beta-Si3N4, Mg_Si-P_Si pair, charge +1, spin 1, about C1 symmetry, nucleus: Si with 4 N at 1.71 to 1.74 Å, 1.74 Å from the atom with the most spin | r2SCAN on HSE06 geometries | integrated spin magnetization in the atom's Voronoi volume: 0.002 electrons
alpha-Al2O3, Ag_Al, charge 0, spin 1, about C3 symmetry, nucleus: Al with 6 O at 1.82 to 1.99 Å, 3.25 Å from the atom with the most spin, mean of 3 alike | r2SCAN on HSE06 geometries | integrated spin magnetization in the atom's Voronoi volume: 0.000 electrons
monoclinic HfO2 (space group #14), N_O-Sn_Hf pair, charge +2, spin 1/2, on the O site with 3 Hf at a mean 2.08 Å, about C1 symmetry, nucleus: Sn with 6 O at 2.01 to 2.21 Å, part of the defect, 3.15 Å from the atom with the most spin | PBEsol on HSE06 geometries | integrated spin magnetization in the atom's Voronoi volume: 0.000 electrons
α-quartz SiO2 (space group P3221), As on Si's site next to S on O's site, charge 0, spin 1/2, about C1 symmetry, nucleus: Si with 4 O at 1.61 to 1.62 Å, 3.96 Å from the atom with the most spin | DD-PBE0 on HSE06 geometries | integrated spin magnetization in the atom's Voronoi volume: 0.002 electrons